Sm(SeO3)Cl in Pnma, #62, S substitutional on Cl
functional: r2SCAN with HSE06 band edges
unpaired electrons (charge +3): 0.00
unpaired electrons (charge +2): 1
unpaired electrons (charge +1): 0.00
unpaired electrons (charge 0): 1
unpaired electrons (charge -1): 0.00

HZO (HfZrO4) in Pc, #7, Mg–W complex (Mg(Hf)–W(Hf)), long-range-ordered alloy
functional: DFT-r2SCAN
metastable transition level above valence band (-3/-4): 4.42 eV

Ba3NF3 in P21/m, interstitial N
functional: DFT-HSE06
remark: further charges may be stable
transition level above valence band (+3/+2): 0.14 eV
transition level below conduction band (+3/+2): 2.14 eV
transition level above valence band (+2/+1): 0.28 eV
transition level below conduction band (+2/+1): 2.00 eV
transition level above valence band (+1/0): 1.20 eV
transition level below conduction band (+1/0): 1.07 eV

Ba2CuGa3Al4 in P-4m2, neutral Al vacancy, site 1d at 0 0 0.5, Al-rich
functional: DFT-r2SCAN
unrelaxed formation energy: 1.22 eV
change of net moment: 0.0 μB

Ca5Al6O14 in Cmc21
functional: DFT-r2SCAN
energy above hull: 0.0 meV/atom
cohesive energy: 6.18 eV/atom
density: 3.06 g/cm³
measured: density 3067 kg/m³ (X-ray density)

NbP in I41md, dilute Mn solute
functional: DFT-r2SCAN
remark: it replaces Nb; with a chemical potential of -2.11 eV for the replaced atom
heat of solution from its element: 0.10 eV

Ga2V3O8 in Cmce, #64
functional: DFT-r2SCAN
volume: 11 Å³/atom

FeTa3S6(0001) surface in P6322, #182, top layer half a layer of Fe, then 3 S
functional: DFT-r2SCAN
moment within spheres of topmost atoms (Fe): 2.92 μB

Co3NiSi8 in Pm-3m, dilute Zr solute
functional: DFT-r2SCAN
remark: it replaces Si
heat of solution at saturation: 2.53 eV
change of volume: 13.2 Å³ per solute atom
strongest binding with a neighbouring vacancy: 1.03 eV

Ta2Pd3Se8 in Pbam, #55, Er substitutional on Pd, 4g site at (0.14, 0.28, 0)
functional: r2SCAN with HSE06 band edges
remark: 4f levels left out
transition level above valence band (+1/0): 0.83 eV
transition level below conduction band (+1/0): 0.41 eV

Sr16Cu8O23 in P-1, (1-10) surface, ending in Sr8O8 over Cu8O7
functional: DFT-r2SCAN
surface energy: 0.7 J/m2

eta-carbide W6Fe6C(110) surface, top layer Fe, then 2 W
functional: DFT-r2SCAN
work function: 4.3 eV

V2CP MAX phase, C–P antisite pair, charge: 0
functional: DFT-r2SCAN
energy to exchange two nearby atoms: 3.26 eV

BaAu2O4 in I41/a, #88, Cl substitutional on O
functional: r2SCAN with HSE06 band edges
remark: further charges may be stable
emission width at 300 K (hole capture at charge 0): 0.38 eV

zircon-type hafnium silicate, Br(i) diffusion, charge state -1
functional: DFT-r2SCAN
remark: In r2SCAN a form with the displaced host atom further from the guest, or the host further rearranged, lies up to 1.1 eV below the lowest compact form
migration barrier (along [0 0 1]): 0.19 eV
upper bound on the migration barrier (in all three dimensions): 1.20 eV

Y4As2TeSe(111) surface in P2/m, #10, top layer Y4As2TeSe, then Y4As2TeSe
functional: r2SCAN+rVV10
surface energy: 0.8 J/m2

AgF in P63/mmc, (10-11) surface, ending in half a plane of F over Ag, from the bulk band edges
functional: DFT-HSE06
electron affinity: 5.8 eV

TlI in Cmcm, (111) surface, ending in I over Tl
functional: r2SCAN+rVV10
surface energy: 0.3 J/m2

sodium iron double molybdate (NaFeMo2O8) in C2/c, #15, (10-2) surface, top layer O, then O, from the bulk band edges
functional: r2SCAN+U
ionization energy: 8.0 eV

CdSO4·H2O in P21/c, #14, H self-interstitial, defect formation energy minimized over growth conditions
functional: r2SCAN with HSE06 band edges
formation energy with Fermi level in mid gap: 0.88 eV

CaNiP2O7 in P-1, (001) surface, ending in 2 O over O
functional: r2SCAN+U
filled surface states above valence top: 0.36 eV
tensile surface stress averaged over directions: 1.7 N/m

VMo2O6 in P42/mnm, (001) surface, ending in half a plane of VO2 over Mo
functional: DFT-r2SCAN
work function: 4.3 eV

Cs2KTiF6(001) surface in Immm, #71, top layer KTiF4, then F, from the bulk band edges
functional: r2SCAN+U
ionization energy: 3.2 eV

thortveitite-type scandium disilicate, antisite Sc on the Si sublattice
functional: DFT-HSE06
transition level above valence band (+1/0): 0.43 eV
transition level below conduction band (+1/0): 5.96 eV
transition level above valence band (0/-1): 1.11 eV
transition level below conduction band (0/-1): 5.28 eV